- RuAl(110)/delafossite-structured PdCoO2(01−12) stack: r²SCAN+rVV10 interfacial distance 1.68 Å
- Pt(001)/fluorite-structured CdF2(110) stack: r²SCAN+rVV10 interfacial distance 2.38 Å
- Al3Sc(111)/rutile-structured RuO2(110) stack: r²SCAN+rVV10 interfacial distance 0.69 Å
- Ir(111)/Co2Si-structured Ni2Si(210) stack: r²SCAN+rVV10 interfacial distance 1.90 Å
- NiAl(110)/rutile-structured SnO2(100) stack: r²SCAN+rVV10 (remark: the interface didn't stay intact) interfacial distance 0.78 Å
- Sn(100)/M′-fergusonite-structured YTaO4(010) stack: r²SCAN+rVV10 interfacial distance 2.78 Å
- Pb(001)/scheelite-structured PbWO4(001) stack: r²SCAN+rVV10 interfacial distance 2.73 Å
- Ce(001)/SiC(110) (zinc blende type) stack: r²SCAN+rVV10 interfacial distance 2.07 Å